[r²SCAN] Rb8Ta6O19 (#148), (0001) surface plane: ionization energy = 5.2 eV
[r²SCAN] LiPr2(CN2)2F3 (#15), (11-2) surface plane (remark: 4f levels left out): ionization energy = 5.7 eV
[r2SCAN+U] NaNi2O4 (P2/m), (001) surface: ionization energy = 2.2 eV
[r²SCAN] Ti3Sn7O20 (Cmmm), (010) surface: ionization energy = 7.6 eV
[r²SCAN] ZnRh2O4 spinel, (111) surface plane: ionization energy = 4.2 eV
[r²SCAN] La8Sc7IrO24 (#2), (021) surface plane: ionization energy = 4.5 eV
[r2SCAN+rVV10] Ba4IrO6 (#167), (11-20) surface plane: ionization energy = 2.1 eV
[r2SCAN+rVV10] edgarbaileyite (Hg6Si2O7), (010) surface plane: ionization energy = 5.8 eV
[r²SCAN] BiInO4 (Cmmm), (010) surface: ionization energy = 7.8 eV
[r²SCAN] MoSBr (#216), (100) surface plane: ionization energy = 5.1 eV
[r2SCAN+rVV10] double perovskite Ba2MgWO6, (110) surface plane: ionization energy = 5.8 eV
[r²SCAN] BiAuO2 (C2/c), (010) surface: ionization energy = 3.7 eV